Calculated properties

Q: What does r²SCAN+rVV10 give for the reaction SiH4(g) → SiH3* + H* (dissociative adsorption; SiH3 goes to the N atom and H to the In atom) at two bonded surface atoms (bare In and bare N) on clean InN (11-20) (A = 1.40 nm² per surface cell)?
A: The zero-point vibrational contribution to the energy of reaction, with the separated reactants as the zero of energy and the product as the final state is 0.03 eV.

Q: What does DD-RSH-CAM give for Cl on As's site in luzonite Ga3AlAs4 [P-43m] (an ordered alloy)?
A: The maximum stable charge state is 2 e and the lowest stable defect charge state is 0.00 e.

Q: What does r²SCAN+rVV10 give for a short-circuited metal-insulator-metal stack of Ru(0001), monoclinic P21/c HfO₂(001) and Ru(0001) (8 cation planes thick, clamped to the polar phase's lattice, twofold axis a along the polar phase's long axis, hcp Ru strained to fit the film, abrupt single-domain model, at the narrower of its two interfaces) (remark: not checked against measurements; the electrode is strained by up to 6.4%)?
A: The vertical distance between the outermost film cations and the electrode's surface plane is 2.80 Å, the buckling of the first electrode layer is 0.25 Å, the σ_Bader (electrode half next to the interface) is 0.50 e/nm², the mean QTAIM charge of the outermost O atoms in the film is -1.23 e and the furthest extent of the film's oxygen beyond its last cation layer towards the electrode is 1.06 Å.

Q: What does binary-encounter-Bethe (BEB) theory on Hartree-Fock orbitals with an ωB97M-V threshold give for gaseous PEt2 (name: diethylphosphorus) (remark: this method missed its lab check)?
A: The peak electron-impact TICS is 14.9 Å².